Formula, System, Method, Remark, Result
a-InGaZnO4, "Ga atom (bonded to 4 O; 3.37 Å from the defect) at an O vacancy (charge 0; the missing O was bonded to 2 In and 1 Zn; nearest metals In at 1.7 Å, In at 2.0 Å, Zn at 2.6 Å, Ga at 3.4 Å and Ga at 3.7 Å)", r²SCAN, such values missed their lab check; a learned potential made the glass, ⁷¹Ga C_Q -13.8 MHz; η (EFG) 0.80
a-Ga2O3, "Ga atom (bonded to 4 O; 4.00 Å from the defect) at an O vacancy (charge 0; the missing O was bonded to 3 Ga; nearest metals Ga at 1.2 Å, Ga at 1.9 Å, Ga at 2.5 Å, Ga at 3.3 Å and Ga at 3.4 Å)", r²SCAN, such values missed their lab check; a learned potential made the glass; includes a lasting rearrangement of the glass, ⁷¹Ga C_Q -19.3 MHz; η (EFG) 0.13
amorphous In-Ga-Zn oxide (In:Ga:Zn = 1:2:1), "Ga atom (bonded to 4 O; 3.76 Å from the defect) at an O vacancy (charge +2; the missing O was bonded to 2 Ga and 1 Zn; nearest metals Zn at 2.1 Å, Ga at 2.7 Å, Ga at 2.9 Å, Ga at 3.3 Å and Ga at 3.3 Å)", LAK on r2SCAN geometries, such values missed their lab check; a learned potential made the glass; includes a lasting rearrangement of the glass, ⁷¹Ga C_Q -10.5 MHz
amorphous phase of In-Ga-Zn-O with 1:3:2 cation stoichiometry, "Ga atom (bonded to 4 O; 3.96 Å from the defect) at an O vacancy holding one H (charge -1; as H on metal; the missing O was bonded to 2 In, 1 Ga and 1 Zn; nearest metals Ga at 1.8 Å, In at 1.9 Å, Zn at 2.6 Å, In at 3.0 Å and Ga at 3.6 Å)", HSE06 on r2SCAN geometries, "such values missed their lab check; a learned potential made the glass; it may ionize in a larger cell; metals trap two of the electrons, and in HSE06 such forms are almost never as stable as charge +1", ⁷¹Ga C_Q -21.3 MHz
amorphous phase of In-Ga-Zn-O with 2:1:1 cation stoichiometry, "Ga atom (bonded to 4 O at 1.79 to 1.88 Å), no defects, quench #5", LAK on r2SCAN geometries, such values missed their lab check; a learned potential made the glass, ⁷¹Ga C_Q -14.6 MHz
amorphous phase of In-Ga-Zn-O with 2:2:1 cation stoichiometry, "Ga atom (bonded to 4 O at 1.83 to 1.89 Å), no defects, quench #6", LAK on r2SCAN geometries, such values missed their lab check; a learned potential made the glass, ⁷¹Ga C_Q -11.7 MHz
amorphous phase of In-Ga-Zn-O with 3:1:1 cation stoichiometry, "Ga atom (bonded to 4 O at 1.83 to 1.89 Å) (the higher in coupling of 2 such), no defects, quench #1", HSE06 on r2SCAN geometries, such values missed their lab check; a learned potential made the glass, ⁷¹Ga C_Q 23.1 MHz
a-InGaO (In:Ga = 1:1), "Ga atom (bonded to 3 O and 1 H; to 4 O without the defect; 1.72 Å from the defect) at an O vacancy holding two H (charge +2; as one H on metal and a hydroxyl; the missing O was bonded to 1 In and 2 Ga; nearest metals Ga at 1.8 Å, Ga at 1.9 Å, In at 2.4 Å, Ga at 3.4 Å and In at 3.8 Å)", r²SCAN, such values missed their lab check; a learned potential made the glass, ⁷¹Ga C_Q -29.9 MHz; η (EFG) 0.63